Simulation summary

Calculations on the reaction B-N + H2O → B-OH + H-N of one molecule with one B-N bond in a-SiBCN containing 8 at.% H (Si28B24N54C8H10 cell) (mean value for 3 representative bonds) with rev-vdW-DF2 on r2SCAN+rVV10 geometries (remark: the same calculation in r2SCAN+rVV10 missed its lab check on reaction energies; the glass is a bond-switching model; this glass's gap and easiest reactions may be those of defects; many such bonds gave no path; at some sites the attacked bond doesn't fully break) yield a reaction energy relative to the gas-phase molecule and the pristine glass (negative = exothermic) of -0.21 eV.
Calculations on SiH3N(CH3)2(a) → SiH2N(CH3)2(a) + H(a) on the Si-terminated (10-12) face of NbSi2 with optB88-vdW//rev-vdW-DF2 (remark: not checked against measurements) yield a Δ_rE for separately adsorbed species of -0.55 eV.
Calculations on the dissociation AlH2(acac)* → AlH2* + acac* on the Al/Rh-terminated RhAl(110) surface (acac: acetylacetonate) with optB88-vdW//rev-vdW-DF2 (remark: this method puts whole depositions too far uphill) yield a Δ_rE for separately adsorbed species of 1.53 eV.
With r2SCAN+rVV10, we obtain for the reaction [C4H10O3Si]H* + Hf(NMe2)4 → [C4H10O3Si]Hf(NMe2)3* + HNMe2 (Hf(NMe2)4 = tetrakis(dimethylamido)hafnium) at a full inhibitor layer of butyltrihydroxysilane (bound by Si(nBu)(OH)3 + NH2* → SiC4H11O3* + NH3; 3.4 per nm²), less one molecule per cell, on a-Si3N4 with 4.3 NH2/nm² and 4.3 NH/nm² (cell footprint 1.16 nm²) (remark: not checked against measurements; its edge-sharing tetrahedra may be unusually reactive; one patch of a glass that a learned potential made; the reference layer relaxed to a lower form; the separated products may be too high; the slab has a lower form) a ΔE_rxn (separated reactants → separated products) of -1.19 eV.
With optB88-vdW//rev-vdW-DF2, we obtain for acac ligand loss from adsorbed Ru(acac)(CO) to give Ru(CO)* and acac* on Ru(0001) (acac: acetylacetonate) (remark: this method puts whole depositions too far uphill) a Δ_rE for separately adsorbed species of 0.30 eV.
With r2SCAN+rVV10//rev-vdW-DF2, we obtain for the transfer of one hydrogen atom from adsorbed CH3NH2 to the Mo/N-terminated β-Mo2N(001) surface to leave adsorbed CH3NH (remark: not checked against measurements) a Δ_rE for separately adsorbed species of -0.22 eV.
With r2SCAN+rVV10//rev-vdW-DF2, we obtain for Ta(NH2)F4* → TaF4* + NH2* on the N-terminated ε-TaN(10-11) surface (remark: this method puts whole depositions too far uphill) a Δ_rE for separately adsorbed species of -0.76 eV.
With r2SCAN+rVV10//rev-vdW-DF2, we obtain for the reaction CF2C(O)CHC(CF3)O* → CF2C(O)CHC(CF2)O* + F* on Cu(111) (remark: not checked against measurements) a Δ_rE for separately adsorbed species of -0.02 eV.
With r2SCAN+rVV10//rev-vdW-DF2, we obtain for the surface reaction CH3CH(CH)NC(CH3)NCH(CH3)CH3* + O* ⟶ CH3CH(CH)NC(CH3)NCH(CH2)CH3* + OH* on the Co(0001) slab (remark: not checked against measurements; its magnetic state may differ from rev-vdW-DF2's) a Δ_rE for separately adsorbed species of 0.05 eV.
Calculations on TaBr2(a) → TaBr(a) + Br(a) on the Al-terminated (110) face of Al3Ta with rev-vdW-DF2 (remark: this method puts whole depositions too far uphill) yield a Δ_rE for separately adsorbed species of 0.44 eV.
Calculations on the reaction [CH3O]* + Ru(PhEt)(Et-chd) → [CH3O]Ru(PhEt)* + Et-chd (Ru(PhEt)(Et-chd) = (1-ethyl-1,4-cyclohexadiene)(ethylbenzene)ruthenium) at a full inhibitor layer of trimethoxy(propyl)silane (bound by Si(nPr)(OMe)3 → SiC5H13O2* + CH3O*; 1.7 per nm²) on clean TiN (100) facet (cell footprint 1.78 nm²) with r2SCAN+rVV10 (remark: not checked against measurements; a spectator ligand has slipped on or left its metal; the separated products may be too high) yield a ΔE_rxn (separated reactants → separated products) of 0.66 eV.
Calculations on the bond scission of adsorbed MoO(CH2CHCHCH2) that gives Mo(CH2CHCHCH2)* and O* on molybdenum (110) with optB88-vdW//rev-vdW-DF2 (remark: this method puts whole depositions too far uphill; close to its periodic image, so may depend on the cell's size) yield a Δ_rE for separately adsorbed species of -0.03 eV.
Calculations on the reaction Me-amd* → CH3NC(CH3)NCH2* + H* on Rh(111) (Me-amd: N,N'-dimethylacetamidinate) with r2SCAN+rVV10//rev-vdW-DF2 (remark: not checked against measurements; the slab's lower magnetic state isn't used) yield a Δ_rE for separately adsorbed species of -0.46 eV.
With HSE06-D3(BJ)//r2SCAN+rVV10, we obtain for the reaction [C5H7O2]* + HfI4 → I* + [C5H7O2]HfI3* at a full inhibitor layer of acetylacetone (enol) (bound by Hacac + OH* → C5H7O2* + H2O; 3.3 per nm²), less one molecule per cell, on a-HfO2 (6.7 OH/nm²) (cell footprint 1.19 nm²) (remark: not checked against measurements; one patch of a glass that a learned potential made) a ΔE_rxn (separated reactants → adsorbed products) of -0.34 eV.
With r2SCAN+rVV10, we obtain for the reaction Si-N + HF → Si-F + H-N of one molecule with one Si-N bond in Hf2Si2O5N2 in non-crystalline form (lowest value found among bonds of this type) (remark: this method missed its lab check on reaction energies; a learned potential made the glass; the search is unsure in glasses with a metal) a reaction energy relative to the gas-phase molecule and the pristine glass (negative = exothermic) of -2.62 eV.
With r2SCAN+rVV10, we obtain for the etch step (*Si)GeH2(OH) → *Si(OH) + GeH2(g) (GeH2 leaving) on Si(111) surface with each topmost Si atom bonded to one H atom (computational cell spanning 1.15 nm² in the surface plane) (remark: this method missed its lab check on desorption) a ΔE_rxn (to separated products) of 1.67 eV.
Calculations on the reaction OH* + BuSH → SBu* + H2O (BuSH = butanethiol) on a-Ta2O5 (4.7 OH/nm²) (cell footprint 1.27 nm²) with optB88-vdW//r2SCAN+rVV10 (remark: not checked against measurements; one patch of a glass that a learned potential made; the slab has a lower form) yield a ΔE_rxn (separated reactants → adsorbed products) of -0.93 eV, a ΔE_rxn (separated reactants → separated products) of -0.19 eV and a desorption energy E_des of the gas-phase product of 0.74 eV.
Calculations on the reaction Br* + H* → HBr(g) (recombinative desorption) at two neighbouring top atoms (Ge-Br and Ge-H) on otherwise H-covered Ge(111) (1.25 nm² cell) with HSE06-D3(BJ)//r2SCAN+rVV10 (remark: not checked against measurements) yield a ΔE_rxn (separated products) of 2.65 eV.
With optB88-vdW//rev-vdW-DF2, we obtain for dissociation of adsorbed cyclo[CH(SiI3)CHCHCHCH] into adsorbed Cp and adsorbed SiI3 on Ru/Si-terminated CsCl-type RuSi(110) (remark: not checked against measurements) a Δ_rE for separately adsorbed species of -1.42 eV.
With r2SCAN+rVV10//rev-vdW-DF2, we obtain for Al(C2H5)3Br(a) → Al(C2H5)2Br(a) + C2H5(a), Al3Sc(111), Al/Sc termination (remark: this method puts whole depositions too far uphill) a Δ_rE for separately adsorbed species of -0.74 eV.
Calculations on conversion of the ring species cyclo[CH2CH2CH2CH2CH2CH2CH2CH]* to cyclo[CH2CH2CH2CH2CH2CH2CHCH]* with release of H* onto Ir(211) with rev-vdW-DF2 (remark: not checked against measurements) yield a Δ_rE for separately adsorbed species of -0.87 eV.
Calculations on SiClOCH(CH2N(CH3)2)(CH3)* dissociation to SiCl* + dmap* over NiSi(111) (Ni/Si termination) (dmap: 1-dimethylamino-2-propoxide) with optB88-vdW//rev-vdW-DF2 (remark: not checked against measurements) yield a Δ_rE for separately adsorbed species of -0.45 eV.
Calculations on SiHF* → SiF* + H* on the Mo/Si-terminated (110) surface of tetragonal MoSi2 with r2SCAN+rVV10//rev-vdW-DF2 (remark: not checked against measurements) yield a Δ_rE for separately adsorbed species of 0.20 eV.
With optB88-vdW//rev-vdW-DF2, we obtain for the reaction Al(iPr-amd)(C2H5)2* → Al(C2H5)2* + iPr-amd* on Al-terminated θ-CuAl2(001) (iPr-amd: N,N'-diisopropylacetamidinate) (remark: this method puts whole depositions too far uphill) a Δ_rE for separately adsorbed species of -0.13 eV.
Calculations on the reaction SiH2CH3* + H* → SiH2* + CH4(g) (elimination from an adsorbed fragment; the group's CH3 leaves with the other site's H) at the two atoms of one dimer (Ge-SiH2CH3 and Ge-H) on otherwise H-saturated Si(001)(2×1) (cell cross-section 2.36 nm² parallel to the surface) with RPBE//r2SCAN+rVV10 (remark: not checked against measurements) yield a reaction energy including product desorption, at the best site found of 0.65 eV.
With RPBE//r2SCAN+rVV10, we obtain for the reaction O-H* + O-SiH2Cl* → (O)2SiH2* + HCl (later ligand exchange; following O-H* + SiH2Cl2 → O-SiH2Cl* + HCl; the grafted Si is bonded to one O of the surface) on (0001)-oriented α-Al2O3 with a hydroxylated surface, 15.3 bridge-bonded OH per nm² (cell cross-section 1.37 nm² parallel to the surface) (remark: not checked against measurements) a ΔE_rxn (separated products) of 0.39 eV, a ΔE_r to the adsorbed product state, prior to desorption of 0.46 eV and a desorption energy E_des (gaseous product) of -0.08 eV.
With rev-vdW-DF2, we obtain for the elementary step SiH2CH3* + * → SiHCH3* + H* on tetragonal WSi2(112) with Si termination (remark: not checked against measurements) a Δ_rE for separately adsorbed species of -0.41 eV.
Calculations on the reaction Si-CH3 + NH3 → Si-NH2 + CH4 of one molecule with one Si-CH3 bond in porous low-k organosilicate glass (SiCOH) with two methyl groups per three Si atoms (simulated as Si27C18O45H54) (one representative site, d(Si–C) = 1.83 Å, attacked Si bound to 3 O + 1 C, leaving C to 3 H + 1 Si, ∠Si–C–X = 110°, 110°, 112°) with PBE0-D3(BJ) on r2SCAN+rVV10 geometries (remark: the same calculation in r2SCAN+rVV10 missed its lab check on reaction energies; the glass is a bond-switching model) yield a reaction energy ΔE (from the isolated molecule and bare glass, byproduct released as gas, negative if favorable) of -0.62 eV.
Calculations on the reaction SiClF* → SiF* + Cl* on Si-terminated Mo3Si(110) with RPBE//rev-vdW-DF2 (remark: not checked against measurements) yield a Δ_rE for separately adsorbed species of 0.08 eV.
With rev-vdW-DF2, we obtain for the reaction Pt(acac)* + H* → Pt* + Hacac* on Si-terminated PtSi(011) (axes b < a < c) (Hacac: acetylacetone (enol), acac: acetylacetonate) (remark: this method puts whole depositions too far uphill) a Δ_rE for separately adsorbed species of 1.02 eV.
With rev-vdW-DF2//r2SCAN+rVV10, we obtain for the reaction Hf(NO3)4 → HfN4O12* (with its ring open) at a full inhibitor layer of acetic acid (bound by AcOH → C2H3O2* + ½ H2; 7.4 per nm²) on bare tungsten(110) (cell footprint 1.48 nm²) (remark: not checked against measurements; its electronic state is in doubt; other bonds change too; the inhibitors move aside, over an unknown barrier) a ΔE_rxn (separated reactants → adsorbed products) of -2.08 eV.
Calculations on the reaction 2 P (top layer) → P2(g) + a dimer vacancy (desorption of a group V dimer) at the two atoms of one dimer (bare P and bare P) on bare Si(001)-(2×1) surface, biaxial strain +3.0% (cell cross-section 2.51 nm² parallel to the surface) with RPBE//r2SCAN+rVV10 (remark: not checked against measurements) yield a ΔE_rxn (separated products) of 4.01 eV.